vdW-DF-cx run on Sc4Ir3RhPt4Zn4 (P-43m) finished: electronic density of states near the Fermi level (within about 0.4 eV) = 0.386 states/eV per atom
HSE06+D3(BJ) run on TaPt₃S₃Se₅ (P3m1, trigonal) finished: electronic density of states near the Fermi level (within about 0.4 eV) = 0.242 states/eV per atom
DFT (r2SCAN) run on MnSn₆ (Cmcm, orthorhombic) finished: electronic density of states near the Fermi level (within about 0.4 eV) = 0.530 states/eV per atom, spin polarization near the Fermi level = -6.77 %, maximum local spin moment = 3.894 Bohr magnetons
vdW-DF-C09 run on Ir₄Mn (C2/m, monoclinic), 8 GPa finished: electronic density of states near the Fermi level (within about 0.4 eV) = 0.922 states/eV per atom, maximum local spin moment = 1.898 Bohr magnetons
DFT (PBEsol) run on Nb2CoAl4 (Cm), no spin finished: electronic density of states near the Fermi level (within about 0.4 eV) = 0.611 states/eV per atom, energy difference ΔE relative to the calculation started from ferromagnetic (FM) order = 5.68 meV per Co atom
vdW-DF3-opt1 run on HfZrB (P2₁/m, monoclinic), P21/m chemical order, 54% hetero-pairs finished: electronic density of states near the Fermi level (within about 0.4 eV) = 0.649 states/eV per atom
optPBE-vdW run on V₃MnGa₂C₂ (P3̄m1, trigonal), P3̄m1 chemical order, 17% hetero-pairs finished: electronic density of states near the Fermi level (within about 0.4 eV) = 0.610 states/eV per atom, spin polarization near the Fermi level = 3.79 %, maximum local spin moment = 2.338 Bohr magnetons
DFT (PBEsol) run on Mg₂VTaN₄ (P2/m, monoclinic) finished: electronic density of states near the Fermi level (within about 0.4 eV) = 0.411 states/eV per atom, maximum local spin moment = 0.853 Bohr magnetons
hybrid DFT (HSE06) run on MnNb₂S₄Se₂ (P3m1, trigonal), (0001)-layered antiferromagnetic order finished: electronic density of states near the Fermi level (within about 0.4 eV) = 0.293 states/eV per atom, maximum local spin moment = 3.804 Bohr magnetons
HSEsol run on ZrTiN₂ (C2, monoclinic), -4.5% biaxial strain in (010), no Poisson relaxation finished: electronic density of states near the Fermi level (within about 0.4 eV) = 0.285 states/eV per atom
hybrid DFT (HSE06) run on Co₂Ru₄Ni₆Cu₃ (C2/m, monoclinic), -2.25% [010] uniaxial strain (remark: doubtful: the cells may be in different spin or electronic states, so their differences needn't come from the stated change) finished: electronic density of states near the Fermi level (within about 0.4 eV) = 0.399 states/eV per atom, spin polarization near the Fermi level = 1.14 %, maximum local spin moment = 2.239 Bohr magnetons, energy difference ΔE with respect to the unstrained lattice = 2.896 meV per atom, uniaxial tensile stress (negative in compression) = -7.567 GPa
TASK run on CaY3Al8 (R3m), -1% biaxial strain in the (0001) plane finished: electronic density of states near the Fermi level (within about 0.4 eV) = 0.447 states/eV per atom
DFT-LDA run on NbMo₃Se₇Te (P3m1, trigonal) finished: electronic density of states near the Fermi level (within about 0.4 eV) = 0.286 states/eV per atom
DFT (PBEsol) run on Pd₂Cu₇Sn₃ (Imm2, orthorhombic) finished: electronic density of states near the Fermi level (within about 0.4 eV) = 0.317 states/eV per atom
mTASK run on C₁₂H₄Sb₂Se₂ (P1̄, triclinic) finished: electronic density of states near the Fermi level (within about 0.4 eV) = 0.099 states/eV per atom
DFT (r2SCAN) run on MnPt₃ (P4/mmm, tetragonal) finished: electronic density of states near the Fermi level (within about 0.4 eV) = 0.834 states/eV per atom, maximum local spin moment = 3.924 Bohr magnetons; vs observed: MnPt3 (phase not stated): ordered moment = 3.6 μB (for Mn, 77 K, atomically ordered)
DFT-LDA run on SnSTe (Pm, monoclinic), Pm chemical order, 43% hetero-pairs (remark: doubtful: a label or description may not fit the structure that was computed) finished: electronic density of states near the Fermi level (within about 0.4 eV) = 0.299 states/eV per atom
PBEsol+D3(BJ) run on anticotunnite magnesium silicide, 12 GPa finished: electronic density of states near the Fermi level (within about 0.4 eV) = 0.204 states/eV per atom
DFT (PBEsol) run on ScMo₂AlIn₃ (Cmmm, orthorhombic), Cmmm chemical order, 25% hetero-pairs finished: electronic density of states near the Fermi level (within about 0.4 eV) = 0.572 states/eV per atom, ΔE relative to the Fmm2 configuration = -10.30 meV per atom
hybrid DFT (HSE06) run on Fe₂Co₂Cu₅Au₃ (Cm, monoclinic), -1.5% biaxial strain in (001), no Poisson relaxation finished: electronic density of states near the Fermi level (within about 0.4 eV) = 0.260 states/eV per atom, spin polarization near the Fermi level = -15.91 %, maximum local spin moment = 3.215 Bohr magnetons
DFT-LDA run on Ca₂NiO₃Br (P4/nmm, tetragonal) finished: electronic density of states near the Fermi level (within about 0.4 eV) = 0.337 states/eV per atom, spin polarization near the Fermi level = 11.51 %, maximum local spin moment = 0.607 Bohr magnetons
DFT (r2SCAN) run on CsTlTcFCl₅ (P4mm, tetragonal) finished: electronic density of states near the Fermi level (within about 0.4 eV) = 0.860 states/eV per atom, ΔE relative to the Imm2 configuration = -10.80 meV per atom
HSE06+D3(BJ) run on C₁₂H₁₆Cl₂AuN₄O₂ (P1̄, triclinic), ε_biax = -1.6% in the (001) plane (remark: doubtful: the average over energy may be far from the value at the Fermi level itself, and can even change the other way) finished: electronic density of states near the Fermi level (within about 0.4 eV) = 0.065 states/eV per atom
AM05 run on Y₆In₃O₂ (I4/mmm, tetragonal) finished: electronic density of states near the Fermi level (within about 0.4 eV) = 0.570 states/eV per atom